Calculated properties

bare Cu(111) slab, reaction Hf(NMe2)4 → Hf(NMe2)3* + NMe2* (Hf(NMe2)4 = tetrakis(dimethylamido)hafnium) at a full inhibitor layer of 1,3-dimethylimidazol-2-ylidene (bound by IMe → C5H7N2* + ½ H2; 3.4 per nm²), less one molecule per cell,, cell footprint 1.48 nm²
functional: rev-vdW-DF2//r2SCAN+rVV10
remark: not checked against measurements; the inhibitors move aside, over an unknown barrier
transition-state energy relative to the separated reactants: 1.84 eV
surface reaction barrier starting from the adsorbed state: 2.68 eV
final-state energy with products adsorbed, relative to reactants at infinite separation: 1.60 eV

a-SiO2 slab with 4.1 surface OH per nm², reaction SiMe(NMe2)3 → SiC7H21N3(H)* (in which the surface's O-H bond parts, with what it took from the surface in brackets; SiMe(NMe2)3 = tris(dimethylamino)(methyl)silane), cell footprint 1.45 nm²
functional: r2SCAN+rVV10
remark: this method missed its lab check on barriers; one patch of a glass that a learned potential made; the reference surface relaxed to a lower form; the slab has a lower form
transition-state energy relative to the separated reactants: -0.99 eV

a-Si3N4 surface bearing 4.3 NH2 groups and 4.3 NH groups per nm², reaction N-H* + HfCpCl3 → N-Hf(C5H5)Cl2* + HCl (HfCpCl3 = trichloro(cyclopentadienyl)hafnium) at a full inhibitor layer of acetic acid (bound by AcOH + NH2* → C2H3O2* + NH3; 4.3 per nm²), cell footprint 1.16 nm²
functional: HSE06-D3(BJ)//r2SCAN+rVV10
remark: not checked against measurements; its edge-sharing tetrahedra may be unusually reactive; one patch of a glass that a learned potential made; the slab has a lower form
transition-state energy relative to the separated reactants: 0.81 eV
surface reaction barrier starting from the adsorbed state: 1.85 eV
TS energy on the inhibited surface relative to that on the uninhibited surface, each at its best site: 1.69 eV
ΔE_r for non-interacting reactants going to non-interacting products: 0.32 eV

a-SiCN:H with 39 at.% H (modeled as Si36N22C28H54), reaction Si-C + H2S → Si-SH + H-C of one molecule with one Si-C bond, at one 1.89 Å bond picked for a low transition state and for a low product, with the attacked Si bonded to 1 H, 1 N and 2 C, and the leaving C to 1 H and 3 Si at angles of 90°, 110° and 146° to the bond
functional: r2SCAN+rVV10
remark: barely checked against measurements; the glass is a bond-switching model; probably about 0.2 eV too low, to judge by coupled cluster on molecules
saddle-point energy (isolated molecule + pristine glass taken as zero): 1.20 eV
ΔE‡ relative to the molecule's lowest minimum beside the bond: 1.66 eV

bare W(110) slab, reaction Mo(cht)(CO)3 → C10H7MoO3* + H* (by C-H scission; Mo(cht)(CO)3 = tricarbonyl(cycloheptatriene)molybdenum) at a full inhibitor layer of 3-hexyne (bound by hexyne → C6H9* + ½ H2; 3.4 per nm²), less one molecule per cell,, cell footprint 1.48 nm²
functional: optB88-vdW//r2SCAN+rVV10
remark: not checked against measurements; other bonds change too; the top may be a constrained point on the way into the layer
transition-state energy relative to the separated reactants: 0.82 eV
TS energy on the inhibited surface relative to that on the uninhibited surface, each at its best site: 5.53 eV

bare Ru(0001) slab, reaction [C2H5O]* + Hf(OtBu)4 → OtBu* + [C2H5O]Hf(OtBu)3 (Hf(OtBu)4 = tetrakis(tert-butoxo)hafnium) at a full inhibitor layer of ethanol (bound by EtOH → C2H5O* + ½ H2; 5.7 per nm²), cell footprint 1.57 nm²
functional: optB88-vdW//r2SCAN+rVV10
remark: not checked against measurements; from a constrained structure, not a true saddle
transition-state energy relative to the separated reactants: 2.74 eV
surface reaction barrier starting from the adsorbed state: 3.89 eV

amorphous Al2O3 with 7.2 OH per nm², reaction [C4H9O3P]H* + MoF6 → [C4H9O3P]MoF5* + HF at a full inhibitor layer of butylphosphonic acid (bound by BuPO3H2 + OH* → PC4H10O3* + H2O; 5.4 per nm²), less one molecule per cell,, 1.11 nm² cell
functional: rev-vdW-DF2//r2SCAN+rVV10
remark: not checked against measurements; from a constrained structure, not a true saddle; one patch of a glass that a learned potential made; the reference layer relaxed to a lower form; the slab has a lower form
transition-state energy relative to the separated reactants: 0.00 eV
surface reaction barrier starting from the adsorbed state: 0.64 eV

hydroxylated monoclinic ZrO2(-111) with 4.5 bridging OH nm⁻², reaction O-H* + MoO2Cl2 → O-MoO2Cl* + HCl at a full inhibitor layer of (dimethylamino)trimethylsilane (bound by SiMe3(NMe2) + H* → SiC3H9* + C2H7N; 3.0 per nm²), cell footprint 1.33 nm²
functional: ωB97M-V//r2SCAN+rVV10
remark: not checked against measurements; from a constrained structure, not a true saddle; the top may be a constrained point on the way into the layer
transition-state energy relative to the separated reactants: 0.83 eV
TS energy on the inhibited surface relative to that on the uninhibited surface, each at its best site: 2.98 eV

OSG (SiCOH) with one methyl group per Si atom (modeled as Si22C22O33H66), reaction Si-CH3 + H2O → Si-OH + CH4 of one molecule with one Si-CH3 bond, for one 1.83 Å Si–C bond selected for low product energy, attacked Si coordinated by 3 O and 1 C, leaving C by 3 H and 1 Si, at 108°, 111° and 113° to the breaking bond
functional: r2SCAN+rVV10
remark: barely checked against measurements; the glass is a bond-switching model; probably about 0.2 eV too low, to judge by coupled cluster on molecules
saddle-point energy (isolated molecule + pristine glass taken as zero): 1.86 eV
ΔE‡ relative to the molecule's lowest minimum beside the bond: 2.01 eV

a-TiO2 slab with 4.1 surface OH per nm², reaction O-H* + Ru(tmm)(CO)3 → O-Ru(CO)3(tmm·H)* (Ru(tmm)(CO)3 = tricarbonyl(trimethylenemethane)ruthenium) at a full inhibitor layer of aniline (bound by aniline + OH* → C6H6N* + H2O; 2.7 per nm²), less one molecule per cell,, cell footprint 1.46 nm²
functional: r2SCAN+rVV10
remark: not checked against measurements; an unconfirmed saddle; one patch of a glass that a learned potential made
transition-state energy relative to the separated reactants: 0.35 eV
surface reaction barrier starting from the adsorbed state: 1.12 eV
TS energy on the inhibited surface relative to that on the uninhibited surface, each at its best site: 0.06 eV

wurtzite CoO(0001) with 5.7 bridging OH per nm² (a model of cobalt's native oxide), reaction O-H* + Mo(NMe2)4 → O-Mo(NMe2)3* + HNMe2 (Mo(NMe2)4 = tetrakis(dimethylamido)molybdenum), 1.40 nm² cell
functional: r2SCAN+rVV10
remark: this method missed its lab check on barriers; a spin crossing wasn't calculated
transition-state energy relative to the separated reactants: -1.68 eV

Cu2O(100) with 5.6 bridging OH per nm² (a model of copper's native oxide), reaction [C6H6N]* + HfCl4 → Cl* + [C6H6N]HfCl3 at a full inhibitor layer of aniline (bound by aniline + OH* → C6H6N* + H2O; 4.2 per nm²), less one molecule per cell,, 1.43 nm² cell
functional: HSE06-D3(BJ)//r2SCAN+rVV10
remark: not checked against measurements; a surface atom is drawn up, over an unknown barrier; from a constrained structure, not a true saddle; the products lie above the transition state
transition-state energy relative to the separated reactants: -0.53 eV

amorphous SiOCN network in which 11% of the atoms are hydrogen (simulation cell Si40O40N18C10H14), reaction Si-N + H2 → Si-H + H-N of one molecule with one Si-N bond, one scissile bond (1.75 Å) chosen for a low-lying product state, attacked Si centre bound to 2 O and 2 N, leaving-group N bound to 3 Si at 125° and 126° to the scissile bond
functional: r2SCAN on r2SCAN+rVV10 geometries
remark: barely checked against measurements; the glass is a bond-switching model; probably about 0.2 eV too low, to judge by coupled cluster on molecules
saddle-point energy (isolated molecule + pristine glass taken as zero): 2.36 eV
ΔE‡ relative to the molecule's lowest minimum beside the bond: 2.41 eV

clean TiN (100) facet, reaction RuCp2 → C10H9Ru* + H* (by C-H scission, with the H going to the surface's N; RuCp2 = bis(cyclopentadienyl)ruthenium) at a full inhibitor layer of acetic acid (bound by AcOH → C2H3O2* + ½ H2; 5.6 per nm²), less one molecule per cell,, cell footprint 1.78 nm²
functional: rev-vdW-DF2//r2SCAN+rVV10
remark: not checked against measurements
transition-state energy relative to the separated reactants: 0.97 eV
surface reaction barrier starting from the adsorbed state: 1.89 eV
TS energy on the inhibited surface relative to that on the uninhibited surface, each at its best site: 0.55 eV
final-state energy with products adsorbed, relative to reactants at infinite separation: 0.81 eV

amorphous HfO2 with 6.7 OH per nm², reaction [C2H3O2]* + HfCp2Cl2 → Cl* + [C2H3O2]Hf(C5H5)2Cl* (HfCp2Cl2 = dichlorobis(cyclopentadienyl)hafnium) at a full inhibitor layer of acetic acid (bound by AcOH + OH* → C2H3O2* + H2O; 6.7 per nm²), 1.19 nm² cell
functional: ωB97M-V//r2SCAN+rVV10
remark: not checked against measurements; a higher saddle may lie on the way; an unconfirmed saddle; one patch of a glass that a learned potential made
transition-state energy relative to the separated reactants: 0.30 eV
surface reaction barrier starting from the adsorbed state: 1.36 eV

Si30B8O72 glass (a borosilicate with cation ratio B:Si = 4:15), reaction B-O + HF → B-F + H-O of one molecule with one B-O bond, for one 1.36 Å bond taken as typical, with O (linking 1 B and 1 Si at 143°) displaced from the attacked B (3-fold coordinated by O)
functional: rev-vdW-DF2 on r2SCAN+rVV10 geometries
remark: barely checked against measurements; the glass is a bond-switching model; probably about 0.2 eV too low, to judge by coupled cluster on molecules
saddle-point energy (isolated molecule + pristine glass taken as zero): 0.65 eV
ΔE‡ relative to the molecule's lowest minimum beside the bond: 0.98 eV

bare Mo(110) slab, reaction [C6H17N2Si]* + MoO2(acac)2 → acac* + [C6H17N2Si]MoO2(acac)* (MoO2(acac)2 = bis(acetylacetonato)dioxomolybdenum) at a full inhibitor layer of bis(dimethylamino)dimethylsilane (bound by SiMe2(NMe2)2 → SiC6H17N2* + ½ H2; 2.0 per nm²), cell footprint 1.54 nm²
functional: r2SCAN+rVV10
remark: not checked against measurements; from a constrained structure, not a true saddle
transition-state energy relative to the separated reactants: 2.46 eV

amorphous Ta2O5 with 4.7 OH per nm², reaction O-H* + MoO2Cl2 → O-MoOCl2(OH)* at a full inhibitor layer of butylphosphonic acid (bound by BuPO3H2 + OH* → PC4H10O3* + H2O; 4.7 per nm²), less one molecule per cell,, 1.27 nm² cell
functional: rev-vdW-DF2//r2SCAN+rVV10
remark: not checked against measurements; a surface atom is drawn up, over an unknown barrier; an unconfirmed saddle; one patch of a glass that a learned potential made; the reference layer relaxed to a lower form; the slab has a lower form
transition-state energy relative to the separated reactants: 1.06 eV
surface reaction barrier starting from the adsorbed state: 2.06 eV
TS energy on the inhibited surface relative to that on the uninhibited surface, each at its best site: 2.49 eV